Simulation summary

With DFT-PBEsol, we obtain for randomly placed H atoms on N sites in TaN (space group P-6m2) (2.9 per 100 lattice sites, or 6% of the N sites) an atomic RMSD from ideal lattice sites of 0.04 angstrom and a largest principal strain against the perfect crystal at equal volume (in any cell, uncertain by up to 2 points) of 0.1 %.
Calculations on RuO4 adsorbed on a full inhibitor layer of trimethylamine (bound by NMe3 → C3H8N* + ½ H2; 3.2 per nm²) on bare Ru(0001) (1.57 nm² cell) with r2SCAN+rVV10 yield a shortest Ru(molecule)–Ru(surface) distance of 2.56 angstrom, a d<sub>min</sub>(O_molecule–Ru_surface) of 1.91 angstrom, a Δz of the precursor's Ru from the undisturbed layer's top heavy atom, positive above it of -0.8 angstrom and a net charge of the adsorbed molecule by Bader charge analysis of -1.89 e.